Computed values

an isolated pair of neutral Mn and Tl atoms, lowest electronic state found, relative to the separate atoms | scalar-relativistic ωB97M-V (remark: not checked against measurements) | interaction energy at a separation of 0.7 Å 778.9 eV | interaction energy at a separation of 0.8 Å 458.4 eV | interaction energy at a separation of 0.9 Å 283.7 eV
isolated neutral B–Tc diatomic system, lowest-energy electronic solution found, vs. two non-interacting atoms | scalar-relativistic ωB97M-V (remark: not checked against measurements) | interaction energy at a separation of 0.125 Å 9915.8 eV | interaction energy at a separation of 0.15 Å 7166.4 eV | interaction energy at a separation of 0.2 Å 4204.6 eV | interaction energy at a separation of 0.25 Å 2721.3 eV | interaction energy at a separation of 0.3 Å 1815.9 eV | interaction energy at a separation of 0.35 Å 1239.3 eV